compound & system & functional & remark & O K-edge XAS peak position (5th of 5 peaks) [eV] \\
\hline
a-InGaZnO (In:Ga:Zn = 1:4:1) & O atom (neighbours Ga at 1.83 Å (which has 4 O), Ga at 1.89 Å (4 O), In at 2.20 Å (5 O)), quenched structure 3, no defects, broadening of 1 eV, energy axis shifted so the ZnO peak matches experiment & r2SCAN with half a core hole & such values missed their lab check; a learned potential made the glass & 545.2 \\
a-InGaZnO (In:Ga:Zn = 5:1:6) & O atom (neighbours Zn at 1.88 Å (which has 3 O), In at 2.06 Å (4 O), In at 2.12 Å (5 O); 2.43 Å from the defect) at an O vacancy (charge +2; the missing O was bonded to 3 In and 1 Ga; nearest metals In at 2.4 Å, In at 2.5 Å, Ga at 2.6 Å, In at 2.8 Å and Zn at 3.4 Å), 1 eV broadening, energies calibrated against the measured ZnO peak & LAK with a full core hole on r2SCAN geometries & such values missed their lab check; a learned potential made the glass & 546.6 \\